Simulation summary

shorted capacitor of polar (Pca21) Hf0.5Zr0.5O2 (001) on W(110) and under Mo(110), 8 cation planes thick, ordered alloy, bcc W and bcc Mo strained to fit the film, abrupt single-domain model, polarization counted from cubic fluorite, at the top electrode by LDA on r2SCAN+rVV10 geometries (remark: the same calculation in r2SCAN+rVV10 missed its lab check; sensitive to the k-mesh; includes any change in the interface's bonding) => Φ$_{n}$(P away from electrode) − Φ$_{n}$(P toward electrode) 0.22 eV